DFT results

PBEsol (partly with r²SCAN force constants) + T-matrix predicts that Sc on Si's site in beta-Si3N4 (P63/m) (charge -1) (remark: not checked against measurements; the defect's scattering is probably a little low; a weak resonance can come from the cell's size; this method makes the pure crystal's conductivity far too high) has a resonance frequency for phonon scattering of 4.6 THz.